## Co2TaS3 (P21/m)
r2SCAN+rVV10 results
calculated monolayer energy gap: 0.00 eV

## ZnBaTe2O7 (Ama2), vacancy on the Te sublattice (V_Te), Wyckoff position 4b at (0.25, 0.43, 0.25)
hybrid DFT (HSE06) results
(+/2+) defect level above the top of the valence band: 0.08 eV
(+/2+) defect level below the bottom of the conduction band: 3.49 eV
(0/+) defect level above the top of the valence band: 1.61 eV
(0/+) defect level below the bottom of the conduction band: 1.96 eV